Relaxed structures from a DFT study of the reaction IrF6* → IrF5* + F* on Si-terminated IrSi(011) (axes b < a < c) precovered with 7.6 I per nm²

They can include metastable forms and reference structures, such as a clean host or a free molecule. Learned potentials proposed many of the starting structures, and made any amorphous part.

A slab (I12Ir48Si48), relaxed in rev-vdW-DF2 with the first 48 atoms held:
108
Lattice="13.176 0 0 -5.5698 11.9409 0 0 0 25" pbc="T T F"
Si 6.923 2.416 6
Si -0.296 2.818 6
Si 2.237 5.401 6
Si 8.194 5.803 6
Si -2.449 8.386 6
Si 3.507 8.788 6
Si 6.04 11.371 6
Si -1.179 11.774 6
Ir 0.398 0.6 6.788
Ir 4.62 2.107 6.788
Ir 8.888 3.585 6.788
Ir -0.066 5.092 6.788
Ir 4.201 6.571 6.788
Ir 8.423 8.078 6.788
Ir -0.485 9.556 6.788
Ir 3.737 11.063 6.788
Ir 6.696 0.194 7.05
Ir 10.963 1.672 7.05
Ir 2.009 3.179 7.05
Ir 6.277 4.657 7.05
Ir -2.677 6.164 7.05
Ir 1.59 7.643 7.05
Ir 5.812 9.15 7.05
Ir -3.096 10.628 7.05
Si 2.703 0.961 7.837
Si 8.66 1.364 7.837
Si 11.193 3.947 7.837
Si 3.973 4.349 7.837
Si 6.506 6.932 7.837
Si -0.713 7.334 7.837
Si 1.82 9.917 7.837
Si 7.777 10.319 7.837
Si 12.434 0.724 8.916
Si 5.215 1.126 8.916
Si 7.747 3.709 8.916
Si 0.528 4.111 8.916
Si 3.061 6.694 8.916
Si 9.018 7.096 8.916
Si -1.625 9.68 8.916
Si 4.331 10.082 8.916
Ir 10.131 0.415 9.704
Ir 1.222 1.894 9.704
Ir 5.444 3.401 9.704
Ir 9.712 4.879 9.704
Ir 0.758 6.386 9.704
Ir 5.025 7.864 9.704
Ir -3.929 9.371 9.704
Ir 0.339 10.849 9.704
Ir -1.357 2.989 9.912
Ir 7.104 5.957 9.92
Ir -1.838 7.492 9.908
Ir 2.417 8.956 9.918
Ir 3.326 0.022 10.024
Ir 7.519 1.501 9.982
Ir 2.847 4.516 10.02
Ir 6.655 10.47 9.952
Si 9.547 2.631 10.722
Si -1.175 5.27 10.711
Si 0.122 8.638 10.747
Si 3.493 2.317 10.802
Si 4.865 5.619 10.767
Si 7.341 8.243 10.757
Si 2.636 11.233 10.775
Si -4.526 11.591 10.782
Si 8.532 5.091 11.819
Si 3.886 8.113 11.772
Si 0.162 2.079 11.875
Si 6.062 2.517 11.875
Si 1.334 5.452 11.852
Si -3.312 8.447 11.864
Si -0.73 11.041 11.873
Si 5.239 11.521 11.867
Ir -2.62 6.209 12.444
Ir 1.645 7.763 12.478
Ir 5.917 9.282 12.542
Ir 11.021 1.865 12.564
Ir 6.799 0.263 12.708
Ir 8.345 2.817 12.715
Ir 2.079 3.258 12.719
Ir 6.293 4.783 12.702
Ir -3.025 10.709 12.668
Ir 3.663 5.832 12.813
Ir 7.945 7.328 12.836
Ir 7.526 11.789 12.808
Ir 4.151 1.343 12.854
Ir -0.564 4.357 12.86
Ir -0.951 8.736 12.883
Ir 3.303 10.316 12.862
Si 10.261 4.034 13.38
Si 5.599 7.044 13.439
Si 9.147 0.672 13.595
Si 1.875 0.929 13.731
Si 4.348 3.666 13.725
Si 8.13 9.559 13.69
Si 1.065 9.89 13.674
Si -0.7 6.55 13.863
I 2.185 6.625 14.932
I 4.657 9.297 15.002
I -2.118 9.744 15.032
I 5.719 0.942 15.067
I 0.542 3.399 15.062
I 7.34 5.739 15.183
I 9.636 1.024 16.045
I 2.044 0.712 16.34
I 4.272 3.922 16.297
I 7.846 9.37 16.282
I 1.238 9.767 16.306
I -1.37 6.333 16.352
